DFT results

Q: What does r2SCAN+U give for monoclinic Sc2Ti4O9 in Cc, no. 9?
A: The elastic tensor component C46 is 3.8 GPa.

Q: What does r²SCAN give for BaSrAuO3 in C2/m?
A: The elastic tensor component C44 is 23.5 GPa, the elastic tensor component C55 is 35.8 GPa, the elastic tensor component C66 is 50.8 GPa, the elastic tensor component C15 is 28.5 GPa, the elastic tensor component C25 is 12.8 GPa and the elastic tensor component C35 is 1.2 GPa.

Q: What does r²SCAN give for tetragonal TiRu5Ga4 in P4/mmm, no. 123?
A: The elastic tensor component C11 is 355 GPa, the elastic tensor component C12 is 159 GPa, the elastic tensor component C13 is 163 GPa, the elastic tensor component C33 is 354 GPa, the elastic tensor component C44 is 112 GPa and the elastic tensor component C66 is 119 GPa.

Task: estimate the r²SCAN result for tetragonal BaAg8Zn4 in I4/mmm, no. 139.
Answer: elastic tensor component C11 117 GPa, elastic tensor component C12 54.7 GPa, elastic tensor component C13 57.1 GPa, elastic tensor component C33 130 GPa, elastic tensor component C44 9.2 GPa and elastic tensor component C66 19.5 GPa

Task: estimate the r²SCAN result for orthorhombic V2B3 in Cmcm, no. 63.
Answer: elastic tensor component C44 262 GPa, elastic tensor component C55 269 GPa and elastic tensor component C66 242 GPa

Task: estimate the r²SCAN result for NiSi2P3 in Imm2.
Answer: elastic tensor component C44 83.0 GPa, elastic tensor component C55 76.0 GPa and elastic tensor component C66 39.0 GPa

Task: estimate the r²SCAN result for monoclinic BaMg3In2 in C2/m, no. 12.
Answer: elastic tensor component C46 0.3 GPa

Q: What does r2SCAN+rVV10 give for (NH4)2SnF6 in P-3m1 (remark: elastically unstable)?
A: The elastic tensor component C11 is 38.6 GPa, the elastic tensor component C12 is 36.7 GPa, the elastic tensor component C13 is 22.3 GPa, the elastic tensor component C33 is 61.9 GPa, the elastic tensor component C44 is 14.6 GPa and the elastic tensor component C14 is 9.3 GPa.